Relaxed structures from a DFT study of these cases:
- N on O's site with added H near the interface of amorphous Al2O3 on amorphous InGa3Zn2O8
- N on O's site near the interface of amorphous Al2O3 on amorphous InGa3Zn2O8

They can include metastable forms and reference structures, such as a clean host or a free molecule. Learned potentials proposed many of the starting structures, and made any amorphous part.

A periodic cell (Al52Ga30HIn10NO157Zn20, charge +4), relaxed in r2SCAN:
271
Lattice="11 0 0 0 11 0 0 0 25.3497" pbc="T T T"
Ga 8.276 3.928 0.243
O 7.825 9.378 0.208
O 0.278 9.905 0.335
In 2.478 3.852 0.39
O 5.491 7.078 0.365
Zn 7.433 0.311 0.686
Zn 3.598 0.733 0.775
Ga 5.504 5.213 0.932
Ga 3.381 7.241 0.949
Ga 9.542 9.144 0.924
O 8.802 5.556 1.043
O 3.639 5.397 1.147
O 5.809 3.252 1.207
In 10.878 6.212 1.218
O 1.493 7.723 1.179
O 8.967 2.929 1.637
Zn 10.912 2.93 1.73
O 0.318 1.055 1.767
O 2.949 2.347 1.77
Zn 1.453 9.622 1.943
O 3.158 10.416 2.093
O 8.925 10.589 2.124
O 6.213 0.436 2.224
O 9.785 7.822 2.309
O 0.614 4.579 2.397
O 3.909 7.835 2.636
Ga 6.02 2.183 2.658
O 5.965 5.613 2.749
Zn 8.171 6.474 2.7
O 7.129 8.118 2.973
Ga 10.23 0.439 3.121
Zn 8.672 3.81 3.285
Ga 5.535 7.376 3.327
In 7.215 10.099 3.487
Ga 2.735 2.114 3.552
O 0.309 9.884 3.603
Ga 3.774 10.255 3.762
O 4.604 2.623 3.907
Zn 4.716 4.67 3.857
O 0.914 6.865 3.911
Ga 10.595 8.124 3.937
O 7.257 2.583 3.959
Ga 1.183 4.982 4.108
Zn 2.786 7.272 4.172
O 10.02 1.903 4.259
O 8.67 5.4 4.278
O 2.732 0.615 4.639
O 1.679 3.137 4.61
O 5.385 9.996 4.57
O 3.083 5.351 4.659
O 8.575 10.783 4.933
O 2.918 9.02 4.995
O 5.098 7.382 5.143
Ga 8.334 1.651 5.19
Zn 1.332 10.171 5.202
Ga 5.474 2.619 5.591
O 5.874 4.41 5.622
O 10.084 8.233 5.668
Zn 10.802 2.975 5.818
O 0.497 4.895 5.894
Ga 4.525 8.949 6.039
O 6.666 1.363 6.174
In 7.852 5.114 6.227
Zn 4.791 5.975 6.35
O 8.836 3.017 6.426
In 2.42 4.098 6.535
Zn 10.818 6.578 6.656
In 9.001 9.652 6.688
Zn 2.577 0.953 6.848
O 4.023 2.488 6.833
O 1.216 10.527 7.036
O 4.389 10.637 7.041
O 6.979 9.354 7.219
O 1.155 2.51 7.337
Ga 6.201 10.998 7.311
O 9.179 6.065 7.469
O 6.33 6.254 7.55
O 1.31 7.365 7.609
O 3.638 5.262 7.736
O 4.118 8.259 7.819
O 9.025 0.397 7.924
Ga 1.036 9.06 8.111
In 8.135 2.266 8.395
O 10.166 9.133 8.536
Ga 4.549 2.072 8.607
O 7.249 4.122 8.749
Zn 2.86 6.821 8.703
O 6.194 1.239 8.754
Ga 5.631 5.035 8.83
In 6.152 7.999 8.761
Ga 3.85 9.955 8.808
O 3.253 0.859 9.034
Ga 0.466 2.716 9.034
Zn 8.989 5.09 9.093
O 9.76 3.272 9.365
O 4.687 3.568 9.627
O 2.137 9.507 9.612
Ga 9.738 10.86 9.598
O 5.425 9.769 9.743
O 1.582 4.05 9.82
O 4.969 6.442 9.883
Ga 9.505 8.007 9.893
O 0.182 1.085 10.001
O 7.733 7.69 10.031
Zn 1.97 0.427 10.431
O 9.921 6.297 10.375
O 8.332 0.872 10.474
O 1.978 6.984 10.54
Zn 6.408 0.235 10.583
Ga 3.241 4.024 10.615
O 9.943 9.491 11
In 0.644 5.493 11.135
O 2.86 2.32 11.486
Ga 2.031 8.643 11.518
In 9.593 2.03 11.647
Zn 7.796 6.528 11.627
Ga 4.505 6.725 11.649
O 10.562 3.777 12.037
H 9.135 4.519 11.954
O 3.644 5.079 12.032
O 8.164 4.664 12.118
O 3.77 8.354 12.082
O 2.202 10.559 12.148
O 5.391 0.683 12.171
O 6.085 6.885 12.542
N 3.091 2.201 12.729
Ga 9.929 9.11 12.824
O 0.678 8.301 12.908
Zn 4.47 9.995 12.946
O 10.568 0.725 12.995
O 8.539 7.859 13.001
O 0.838 5.565 13.223
Ga 1.441 0.859 13.26
Ga 6.248 1.7 13.406
O 8.165 1.991 13.507
O 6.061 3.522 13.586
Zn 4.143 3.94 13.571
Ga 6.828 8.099 13.706
O 1.286 2.693 13.765
Al 0.133 4.045 13.763
Al 7.835 4.007 13.764
O 6.348 9.862 13.908
Al 0.854 7.021 14.155
O 9.708 9.888 14.496
Ga 9.47 0.804 14.637
O 9.53 4.069 14.585
O 3.48 9.139 14.71
O 7.49 5.484 14.798
O 1.987 0.669 15.044
O 5.534 1.266 15.149
O 4.238 5.609 15.063
O 2.189 6.769 15.236
O 10.428 7.108 15.183
Al 3.879 7.478 15.286
O 5.821 7.478 15.251
Al 6.407 10.737 15.447
O 3.289 3.25 15.484
Al 1.508 2.39 15.607
Al 8.912 6.252 15.615
Al 2.285 10.059 15.561
O 0.882 4.183 15.711
Al 5.916 5.623 15.663
O 10.58 1.854 15.806
Al 2.579 5.014 15.782
Al 10.017 8.763 15.832
O 8.044 0.269 15.913
O 8.387 7.98 16.11
O 0.735 9.376 16.143
Al 4.805 2.578 16.195
Al 9.874 3.479 16.348
O 5.877 3.964 16.497
O 5.777 9.632 16.632
Al 6.74 8.064 16.796
O 8.225 2.759 16.962
O 9.079 5.077 16.957
O 3.962 7.695 17.126
O 2.956 10.339 17.235
O 6.706 6.207 17.265
Al 7.402 4.29 17.385
Al 8.046 1.098 17.5
O 1.674 2.29 17.537
O 2.63 5.203 17.559
Al 4.37 9.34 17.631
O 4.38 1.797 17.71
Al 1.037 9.47 17.9
O 10.556 3.397 18.144
Al 2.79 0.989 18.16
Al 1.264 4.272 18.328
Al 2.909 6.823 18.262
O 10.29 9.011 18.306
O 6.651 0.5 18.387
O 9.518 0.719 18.427
O 1.537 7.899 18.426
Al 0.058 1.687 18.455
O 6.938 8.393 18.535
O 1.067 0.097 18.605
O 0.23 5.686 18.609
Al 9.576 4.967 18.967
Al 7.337 6.686 18.981
O 7.658 4.579 19.112
Al 10.795 7.351 19.085
O 9.071 6.739 19.154
Al 5.282 1.38 19.272
O 4.663 9.443 19.337
Al 9.552 10.227 19.42
Al 6.465 9.827 19.605
O 3.467 0.828 19.789
O 3.646 6.642 19.849
O 1.992 4.134 20.032
O 0.615 1.843 20.173
O 6.106 2.699 20.209
O 6.125 6.228 20.164
O 8.085 10.136 20.293
Al 1.089 0.113 20.533
Al 6.298 4.473 20.53
O 2.138 9.679 20.594
O 5.73 0.26 20.68
O 9.929 4.619 20.694
Al 3.045 5.339 20.85
O 0.217 7.413 20.797
Al 3.87 10.279 20.804
O 10.536 10.324 20.833
Al 5.082 7.401 21.014
Al 1.387 2.952 21.249
O 6.334 8.694 21.239
O 4.478 4.439 21.395
Al 6.717 1.571 21.584
Al 0.161 5.741 21.615
Al 1.773 8.126 21.559
O 3.71 8.384 21.824
O 1.954 6.217 21.928
Al 7.69 9.593 21.937
O 8.378 2.286 21.971
O 7.292 4.771 22.04
Al 8.954 4.121 22.106
O 1.072 0.413 22.316
O 2.747 2.38 22.267
O 0.562 3.959 22.412
Al 10.684 10.197 22.647
O 3.957 10.904 22.577
Al 4.225 3.236 22.651
O 9.168 9.039 22.749
O 7.123 0.083 22.826
O 5.188 6.636 22.792
O 5.692 2.287 22.884
O 9.881 5.908 22.868
Al 2.537 0.794 23.113
O 0.889 8.835 23.06
Al 6.623 5.771 23.341
Al 9.332 7.429 23.539
Al 4.267 8.016 23.47
Al 8.755 1.687 23.611
Al 5.448 10.89 23.565
O 9.333 3.555 23.931
O 7.617 7.125 23.925
O 10.064 0.526 23.962
Al 0.089 3.992 24.079
O 5.504 9.169 24.055
O 4.1 3.461 24.405
O 2.94 7.982 24.603
O 6.61 4.592 24.722
O 2.173 0.542 24.783
Al 5.756 2.596 24.783
Al 1.092 8.4 24.798
O 7.564 1.962 24.911
O 5.191 0.854 25.021
O 0.932 5.202 25.017
O 10.308 7.725 24.99
Al 6.661 8.198 25.007
O 0.621 2.637 25.101
Al 0.461 0.77 25.3

A periodic cell (Al52Ga30HIn10NO157Zn20, charge +6), relaxed in HSE06:
271
Lattice="11 0 0 0 11 0 0 0 25.3497" pbc="T T T"
Ga 8.257 3.916 0.213
O 7.787 9.388 0.218
O 0.246 9.913 0.321
In 2.478 3.873 0.387
O 5.464 7.103 0.364
Zn 7.352 0.32 0.658
Zn 3.582 0.723 0.766
Ga 5.487 5.237 0.94
Ga 9.517 9.16 0.896
O 8.79 5.535 1.014
Ga 3.379 7.265 0.969
O 3.625 5.418 1.144
O 5.797 3.268 1.213
In 10.851 6.214 1.162
O 1.478 7.729 1.184
O 8.981 2.908 1.583
O 2.945 2.349 1.745
Zn 10.915 2.934 1.672
O 0.321 1.054 1.763
Zn 1.421 9.644 1.921
O 3.144 10.396 2.081
O 8.907 10.582 2.12
O 6.187 0.446 2.241
O 9.762 7.821 2.253
O 0.581 4.595 2.351
Zn 8.143 6.486 2.63
Ga 5.997 2.194 2.658
O 3.905 7.826 2.69
O 5.92 5.615 2.768
O 7.103 8.084 3.036
Ga 10.21 0.444 3.089
Zn 8.662 3.79 3.205
Ga 5.515 7.352 3.43
In 7.192 10.075 3.432
Ga 2.727 2.065 3.511
O 0.281 9.885 3.593
Ga 3.77 10.158 3.729
Zn 4.651 4.66 3.832
O 4.575 2.621 3.908
O 7.248 2.613 3.931
Ga 10.551 8.133 3.874
O 0.847 6.854 3.969
Ga 1.125 4.954 4.057
O 8.674 5.385 4.184
Zn 2.727 7.232 4.175
O 9.971 1.851 4.28
O 1.644 3.087 4.535
O 5.37 9.874 4.542
O 2.759 0.566 4.605
O 3.014 5.31 4.626
O 8.47 10.768 4.92
O 2.909 8.97 5.019
Ga 8.264 1.634 5.157
Zn 1.337 10.145 5.167
O 5.087 7.273 5.264
Ga 5.406 2.605 5.598
O 5.849 4.381 5.637
O 9.953 8.219 5.573
Zn 10.755 2.909 5.797
O 0.414 4.818 5.823
Ga 4.527 8.893 6.031
O 6.587 1.323 6.089
In 7.846 5.058 6.052
O 8.737 3.001 6.425
In 2.351 4.021 6.412
Zn 4.791 5.835 6.506
Zn 10.718 6.549 6.458
In 8.883 9.61 6.605
Zn 2.63 0.903 6.73
O 3.99 2.442 6.856
O 1.252 10.518 7.016
O 4.375 10.558 7.049
O 1.187 2.42 7.248
Ga 6.165 0.016 7.264
O 9.088 6.034 7.329
O 6.903 9.34 7.269
O 1.146 7.399 7.488
O 3.385 5.204 7.705
O 6.329 6.078 7.696
O 8.958 0.375 7.863
O 4.106 8.217 7.886
Ga 0.955 9.075 8.03
In 8.235 2.269 8.419
Zn 2.709 6.841 8.373
O 10.101 9.116 8.391
O 6.134 1.264 8.712
Ga 4.436 2.066 8.668
In 6.125 7.929 8.757
Ga 3.863 9.915 8.823
Zn 9.143 5.053 8.937
Ga 0.624 2.558 8.979
O 3.212 0.724 9.07
Ga 5.961 4.933 9.1
O 9.979 3.268 9.199
O 7.483 4.011 9.249
O 4.642 3.66 9.523
Ga 9.747 10.794 9.471
O 2.043 9.265 9.687
Ga 9.548 7.956 9.757
O 5.396 9.71 9.848
O 0.23 0.944 9.917
O 7.776 7.673 9.935
O 1.72 3.725 10.01
O 5.025 6.292 10.005
O 10.1 6.285 10.176
Ga 3.298 4.717 10.265
Zn 6.498 0.187 10.387
O 8.362 0.821 10.407
O 2.122 6.411 10.355
Zn 1.938 0.188 10.49
O 9.971 9.433 10.836
In 0.483 5.079 11.036
O 3.849 2.06 11.348
Ga 1.97 8.093 11.258
In 9.67 1.728 11.707
Zn 7.876 6.903 11.691
H 9.039 4.588 11.842
Ga 4.639 6.683 11.772
O 5.698 1.38 12.127
O 10.354 3.574 12.063
O 3.82 5.028 12.062
O 3.602 8.165 12.059
N 4.604 2.139 12.237
O 8.259 5.075 12.177
O 2.633 10.906 12.265
O 6.152 7.082 12.63
O 10.779 0.266 12.687
O 0.696 8.207 12.707
Ga 10.069 9.391 12.725
O 8.484 8.329 12.976
O 0.646 5.463 13.098
Zn 4.057 9.794 13.083
Ga 1.439 0.806 13.289
O 8.382 1.443 13.492
Zn 4.42 4.133 13.642
Ga 6.639 1.88 13.734
O 1.209 2.565 13.711
O 6.4 3.675 13.737
Al 0.062 3.92 13.757
Al 7.949 4.511 13.796
Ga 6.797 8.369 13.758
O 6.018 10.065 13.89
Al 0.778 6.931 14.016
O 9.443 3.942 14.583
O 9.88 9.944 14.579
O 3.347 9.099 14.794
Ga 9.379 0.685 14.895
O 7.579 5.821 14.87
O 1.994 0.656 15.078
O 4.33 5.699 15.102
O 2.167 6.671 15.056
O 5.579 1.444 15.221
O 10.422 7.137 15.157
Al 3.819 7.469 15.334
O 5.855 7.648 15.309
O 3.346 3.329 15.365
Al 6.226 10.813 15.512
Al 1.459 2.364 15.576
O 0.854 4.137 15.591
Al 2.533 4.998 15.727
Al 2.252 10.079 15.705
O 10.539 1.813 15.841
Al 5.985 5.806 15.757
Al 8.921 6.432 15.856
Al 10.121 8.79 15.856
O 7.907 0.21 16.01
Al 4.79 2.728 16.274
O 8.486 8.142 16.268
O 0.76 9.368 16.304
Al 9.814 3.445 16.365
O 5.9 4.104 16.531
O 5.702 9.692 16.706
Al 6.792 8.211 16.869
O 8.18 2.728 16.994
O 9.06 5.056 16.966
O 3.886 7.698 17.145
O 6.779 6.349 17.302
O 2.99 10.387 17.306
Al 7.412 4.275 17.445
O 1.663 2.309 17.491
O 2.556 5.204 17.502
Al 7.973 1.084 17.594
Al 4.332 9.319 17.725
O 4.351 1.916 17.754
O 10.541 3.395 18.127
Al 1.025 9.467 18.075
Al 2.776 1.04 18.184
Al 2.87 6.787 18.289
O 6.571 0.524 18.449
O 9.487 0.715 18.442
Al 1.236 4.276 18.362
Al 0.032 1.69 18.465
O 1.519 7.866 18.49
O 10.306 9.023 18.461
O 1.057 0.143 18.623
O 0.196 5.683 18.638
O 6.941 8.481 18.604
Al 9.549 4.975 19.026
Al 7.327 6.765 19.034
O 7.649 4.59 19.144
O 9.056 6.745 19.159
Al 10.776 7.349 19.155
Al 5.23 1.418 19.336
O 4.642 9.414 19.418
Al 9.521 10.251 19.491
Al 6.429 9.878 19.695
O 3.461 0.834 19.796
O 3.647 6.624 19.845
O 2.001 4.153 20.032
O 0.612 1.885 20.168
O 6.081 2.731 20.235
O 6.115 6.262 20.181
O 8.053 10.209 20.352
Al 1.059 0.157 20.565
Al 6.269 4.504 20.57
O 2.079 9.691 20.57
O 5.696 0.294 20.736
O 9.915 4.62 20.726
Al 3.819 10.271 20.844
Al 3.04 5.358 20.88
O 0.175 7.413 20.856
O 10.507 10.39 20.884
Al 5.068 7.441 21.029
Al 1.387 2.977 21.258
O 6.331 8.725 21.278
O 4.469 4.462 21.424
Al 6.704 1.601 21.605
Al 1.735 8.141 21.582
Al 0.151 5.741 21.661
O 3.676 8.42 21.821
O 1.945 6.246 21.934
O 8.35 2.315 21.976
Al 7.681 9.624 21.989
Al 8.923 4.148 22.138
O 7.264 4.801 22.064
O 1.063 0.452 22.33
O 2.741 2.398 22.267
O 0.582 3.993 22.416
O 3.923 10.917 22.592
Al 4.214 3.247 22.666
Al 10.671 10.225 22.682
O 5.158 6.677 22.791
O 9.161 9.053 22.767
O 7.129 0.12 22.862
O 5.662 2.281 22.901
O 9.845 5.903 22.883
Al 2.522 0.824 23.13
O 0.887 8.87 23.07
Al 6.585 5.803 23.358
Al 9.307 7.435 23.538
Al 4.239 8.056 23.477
Al 8.721 1.685 23.603
Al 5.431 10.93 23.554
O 9.331 3.552 23.922
O 7.59 7.152 23.923
O 10.043 0.54 23.963
O 5.483 9.204 24.045
Al 0.084 3.978 24.075
O 4.082 3.463 24.413
O 2.928 8.009 24.62
O 6.579 4.618 24.73
O 2.155 0.533 24.787
Al 5.734 2.615 24.796
Al 1.084 8.415 24.803
O 7.54 1.995 24.903
O 5.196 0.86 25.035
O 0.925 5.187 25.006
O 10.304 7.732 24.97
Al 6.626 8.222 24.997
O 0.627 2.63 25.083
Al 0.448 0.774 25.292

A periodic cell (Al52Ga30HIn10NO157Zn20, charge +5, net moment 1 μB), relaxed in HSE06:
271
Lattice="11 0 0 0 11 0 0 0 25.3497" pbc="T T T"
Ga 8.263 3.924 0.219
O 7.789 9.374 0.223
O 0.249 9.905 0.321
In 2.486 3.861 0.366
O 5.479 7.089 0.377
Zn 7.346 0.308 0.668
Zn 3.576 0.723 0.762
Ga 9.519 9.157 0.903
Ga 5.487 5.228 0.955
O 8.786 5.548 1.02
Ga 3.373 7.255 0.979
O 3.623 5.407 1.131
O 5.791 3.261 1.213
In 10.849 6.212 1.174
O 1.476 7.725 1.185
O 8.985 2.922 1.589
O 2.933 2.35 1.747
Zn 10.927 2.942 1.672
O 0.3 1.055 1.757
Zn 1.419 9.648 1.924
O 3.15 10.384 2.072
O 8.905 10.584 2.122
O 6.194 0.459 2.26
O 9.769 7.825 2.268
O 0.559 4.608 2.388
Ga 5.999 2.21 2.673
Zn 8.144 6.481 2.655
O 3.893 7.804 2.699
O 5.912 5.618 2.785
Ga 10.192 0.466 3.103
O 7.106 8.089 3.058
Zn 8.699 3.771 3.243
Ga 5.511 7.364 3.44
Ga 2.733 2.115 3.524
In 7.2 10.084 3.454
O 0.284 9.908 3.598
Ga 3.769 10.195 3.73
O 4.579 2.649 3.922
Zn 4.673 4.692 3.909
Ga 10.56 8.154 3.886
O 7.239 2.631 3.954
O 0.861 6.874 3.991
Ga 1.121 4.973 4.093
O 8.668 5.382 4.206
Zn 2.74 7.257 4.227
O 9.961 1.906 4.276
O 5.369 9.884 4.532
O 2.769 0.605 4.598
O 1.652 3.126 4.559
O 3.025 5.335 4.721
O 8.511 10.801 4.908
O 2.914 9.018 5.019
Ga 8.255 1.654 5.187
Zn 1.343 10.189 5.17
O 5.055 7.288 5.27
Ga 5.413 2.614 5.619
O 9.932 8.249 5.573
O 5.829 4.401 5.678
Zn 10.744 2.941 5.84
O 0.417 4.851 5.862
Ga 4.538 8.941 6.037
O 6.571 1.306 6.096
In 7.844 5.083 6.089
O 8.724 3.019 6.444
In 2.349 4.075 6.478
Zn 10.718 6.598 6.479
Zn 4.772 5.877 6.565
In 8.902 9.656 6.623
Zn 2.648 0.957 6.736
O 3.994 2.509 6.887
O 1.232 10.605 7.005
O 4.363 10.629 7.06
O 6.904 9.362 7.204
O 1.201 2.462 7.27
O 9.102 6.069 7.345
Ga 6.173 0.04 7.354
O 1.164 7.519 7.404
O 6.357 6.097 7.676
O 4.129 8.259 7.847
O 8.958 0.398 7.876
O 3.347 5.272 7.852
Ga 0.941 9.168 8.039
Zn 2.676 6.997 8.384
O 10.102 9.158 8.447
In 8.239 2.296 8.475
O 6.175 1.329 8.742
Ga 4.49 2.139 8.697
In 6.172 7.975 8.725
Ga 3.874 9.968 8.832
Ga 0.625 2.639 9.006
Zn 9.186 5.111 8.97
O 9.978 3.323 9.148
Ga 6.014 4.983 9.125
O 3.3 0.813 9.171
O 7.523 4.072 9.275
Ga 9.743 10.861 9.516
O 4.696 3.709 9.578
O 2.078 9.375 9.633
O 5.481 9.768 9.704
Ga 9.539 8.016 9.84
O 0.236 1.012 9.931
O 1.712 3.906 9.916
O 5.041 6.379 9.931
O 7.776 7.643 9.961
Ga 3.323 4.901 10.061
O 10.091 6.336 10.249
O 8.372 0.908 10.403
O 2.104 6.628 10.351
Zn 1.946 0.294 10.489
Zn 6.409 0.29 10.553
O 9.961 9.498 10.899
In 0.562 5.209 11.084
Ga 2.029 8.303 11.326
O 3.21 2.457 11.595
Zn 7.902 6.761 11.695
Ga 4.646 6.852 11.681
In 9.592 1.789 11.792
H 9.102 4.526 11.895
O 3.763 5.224 11.928
O 3.738 8.405 11.942
O 10.433 3.6 12.042
O 5.48 0.764 12.166
O 8.251 4.926 12.187
O 2.455 10.802 12.254
N 3.676 2.391 12.627
O 6.162 7.013 12.624
O 10.633 0.315 12.839
O 0.726 8.246 12.754
Ga 10.04 9.355 12.794
Zn 4.314 10.123 12.916
O 8.552 8.162 12.98
O 0.678 5.481 13.142
Ga 1.359 0.763 13.329
Zn 4.609 4.378 13.398
O 8.269 1.531 13.51
Ga 6.385 1.639 13.473
O 6.319 3.501 13.583
O 1.198 2.544 13.727
Al 0.083 3.923 13.77
Al 7.898 4.286 13.785
Ga 6.867 8.269 13.778
O 6.234 9.965 13.988
Al 0.809 6.954 14.056
O 9.458 3.906 14.578
O 9.793 9.883 14.627
O 3.457 9.113 14.702
Ga 9.355 0.684 14.838
O 7.539 5.649 14.845
O 4.33 5.621 15.023
O 1.996 0.632 15.087
O 2.213 6.672 15.064
O 5.547 1.344 15.186
O 10.438 7.101 15.179
Al 3.871 7.474 15.277
O 5.851 7.547 15.309
O 3.259 3.251 15.483
Al 1.516 2.367 15.583
O 0.845 4.133 15.605
Al 2.319 10.03 15.617
Al 6.304 10.779 15.551
Al 2.564 4.958 15.712
Al 5.963 5.718 15.749
O 10.534 1.779 15.846
Al 8.92 6.338 15.761
Al 10.099 8.746 15.92
O 7.958 0.198 16.053
Al 4.776 2.64 16.213
O 8.442 8.03 16.214
O 0.81 9.309 16.205
Al 9.825 3.408 16.36
O 5.889 4.022 16.498
O 5.731 9.635 16.716
Al 6.774 8.125 16.858
O 8.19 2.719 17.022
O 9.068 5.031 16.954
O 3.903 7.665 17.113
O 6.745 6.254 17.307
O 2.974 10.325 17.284
Al 7.399 4.261 17.427
O 1.657 2.289 17.53
O 2.577 5.186 17.491
Al 8.003 1.075 17.603
O 4.37 1.84 17.73
Al 4.341 9.283 17.703
Al 1.072 9.453 17.963
O 10.544 3.376 18.135
Al 2.787 1.001 18.165
Al 1.258 4.238 18.33
Al 2.878 6.769 18.26
O 10.307 8.997 18.313
O 6.6 0.485 18.452
O 9.505 0.699 18.464
Al 0.047 1.667 18.454
O 1.534 7.864 18.468
O 1.065 0.097 18.607
O 0.227 5.657 18.62
O 6.949 8.407 18.593
Al 9.574 4.947 18.988
Al 7.344 6.694 19.024
O 7.65 4.58 19.137
O 9.08 6.721 19.138
Al 10.801 7.326 19.104
Al 5.245 1.38 19.31
O 4.654 9.387 19.398
Al 9.546 10.199 19.44
Al 6.448 9.834 19.659
O 3.469 0.805 19.785
O 3.648 6.603 19.827
O 2.004 4.12 20.02
O 0.616 1.839 20.167
O 6.086 2.699 20.226
O 6.123 6.231 20.189
O 8.08 10.145 20.319
Al 1.074 0.111 20.54
Al 6.275 4.473 20.561
O 2.117 9.67 20.586
O 5.706 0.257 20.724
O 9.916 4.606 20.708
O 0.191 7.401 20.815
Al 3.848 10.256 20.829
O 10.535 10.305 20.84
Al 3.041 5.331 20.854
Al 5.076 7.413 21.024
Al 1.385 2.949 21.242
O 6.334 8.7 21.271
O 4.468 4.434 21.413
Al 6.705 1.572 21.594
Al 0.151 5.728 21.627
Al 1.75 8.117 21.563
O 3.689 8.379 21.824
O 1.944 6.217 21.913
O 8.355 2.29 21.972
Al 7.688 9.599 21.963
Al 8.932 4.12 22.118
O 7.272 4.77 22.061
O 1.056 0.411 22.314
O 2.737 2.368 22.26
O 0.575 3.965 22.403
O 3.931 10.894 22.59
Al 4.214 3.217 22.652
Al 10.677 10.19 22.654
O 7.133 0.093 22.847
O 5.17 6.648 22.799
O 9.165 9.035 22.758
O 5.667 2.256 22.895
O 9.866 5.895 22.872
Al 2.516 0.789 23.113
O 0.887 8.833 23.062
Al 6.599 5.778 23.355
Al 9.319 7.42 23.535
Al 4.248 8.027 23.478
Al 8.725 1.671 23.604
Al 5.437 10.907 23.553
O 9.328 3.545 23.919
O 7.603 7.13 23.921
O 10.047 0.525 23.953
O 5.489 9.181 24.047
Al 0.082 3.977 24.063
O 4.088 3.442 24.4
O 2.934 7.992 24.624
O 6.587 4.601 24.733
O 2.151 0.529 24.778
Al 5.742 2.6 24.793
Al 1.086 8.401 24.801
O 7.544 1.975 24.905
O 5.2 0.842 25.036
O 0.92 5.176 25.014
O 10.304 7.723 24.974
Al 6.637 8.2 24.995
O 0.625 2.627 25.078
Al 0.441 0.768 25.285
